{"compound": "C18H10Cl2Bi2", "space_group": "P2_1/c, No. 14", "method": "rVV10", "mean electron mass [m_e]": 1.64}
{"compound": "Li2AgF3 (lithium silver fluoride)", "space_group": "P-3m1, No. 164", "system": "under 6 GPa pressure", "method": "r2SCAN meta-GGA", "theoretical band gap [eV]": 2.69}
{"compound": "Sr3TiFe2O9 (strontium titanium iron oxide)", "space_group": "P4/mmm, No. 123", "system": "[110] axis strained by +1.6%, remaining dimensions unchanged", "method": "r2SCAN meta-GGA", "density of states within about 0.4 eV of the Fermi level [states/eV per atom]": 0.112, "spin polarisation near the Fermi level [%]": 29.21, "largest spin moment on one atom [μB]": 3.426, "energy relative to the unstrained cell [meV/atom]": 2.666, "uniaxial stress, positive in tension [GPa]": 4.988}
{"compound": "NaLaZr2O6 (sodium lanthanum zirconium oxide)", "space_group": "C2/c, No. 15", "method": "HSE06 hybrid DFT", "density [g/cm³]": 4.296, "mean distance to the nearest neighbour [Å]": 2.038, "lattice constant a [Å]": 9.980, "lattice constant b [Å]": 11.15, "lattice constant c [Å]": 6.788, "β of the conventional cell [°]": 115.6}
{"compound": "TcCuF6", "space_group": "R-3", "method": "PET-MAD-S 1.6 (machine-learned potential)", "bulk modulus [GPa]": 35}
{"compound": "FeRh2S4 (iron rhodium sulfide)", "space_group": "P-1, No. 2", "system": "using the FeRh2Se4 cell parameters", "method": "PBEsol+DMFT", "largest lasting moment of a d shell in the paramagnet [μB]": 3.032, "largest instantaneous moment of a d shell [μB]": 3.156}
{"compound": "HfFe4Al8 intermetallic", "space_group": "I4/mmm, No. 139", "system": "under 7.5 GPa pressure", "method": "HSE06 hybrid DFT", "theoretical band gap [eV]": 0.00}
{"compound": "NaBrF2", "space_group": "R-3m", "system": "-3.6% biaxial strain in the (0001) plane", "method": "DD-RSH-CAM", "theoretical band gap [eV]": 5.59}
{"compound": "LaIrGe2", "space_group": "Cmcm", "method": "GGA-PBEsol", "energy of formation [eV/atom]": -0.84}
{"compound": "Ti3Co4Al intermetallic", "space_group": "P4/mmm, No. 123", "method": "MACE-MPA-0 (machine-learned potential)", "shear modulus (Hill average) [GPa]": 65.66, "Young's modulus (Hill average) [GPa]": 174.7, "elastic constant C11 [GPa]": 281.7, "elastic constant C12 [GPa]": 97.71, "elastic constant C13 [GPa]": 140.9, "elastic constant C33 [GPa]": 218.5}
{"compound": "Pt2Al", "space_group": "Pmma", "system": "-3% biaxial strain in the (100) plane", "method": "r2SCAN meta-GGA", "longest distance from Al to its first shell of neighbours [Å]": 3.055, "strain normal to the (100) plane [%]": 3.342}
{"compound": "SrLi2Pd", "space_group": "Cmcm", "method": "MACE-MPA-0 (machine-learned potential)", "lowest optical phonon at the zone centre (negative if imaginary) [cm⁻¹]": 46.39}
{"compound": "TaPt2Al3 intermetallic", "space_group": "P4/mmm, No. 123", "method": "GGA-PBEsol", "theoretical band gap [eV]": 0.00}
{"compound": "RhN2", "space_group": "Pnnm", "system": "+1.6% uniaxial strain along [010], other dimensions held", "method": "r2SCAN meta-GGA", "density of states within about 0.2 eV of the Fermi level [states/eV per atom]": 0.522, "uniaxial stress, positive in tension [GPa]": 9.522}
{"compound": "MgIn2", "space_group": "I4/mmm", "method": "r2SCAN+rVV10", "volume [Å³/atom]": 23.5}
{"compound": "Mn3Co3Pt2Ni2 intermetallic", "space_group": "P4mm, No. 99", "method": "GGA-PBEsol", "net moment [μB/atom]": 1.36}